{"compound": "gaseous Fe(tfac)3", "system": "tfac: trifluoroacetylacetonato", "method": "r2SCAN-D4//PBE0-D3(BJ)", "remark": "a ground state's spin is unsure", "energy of the doublet relative to the sextet [kJ/mol]": 12.5, "energy of the quartet relative to the sextet [kJ/mol]": 55.6}
{"compound": "gaseous MnCp2", "method": "PBE0-D3(BJ)", "remark": "a ground state's spin is unsure", "energy of the doublet relative to the sextet [kJ/mol]": 27.9}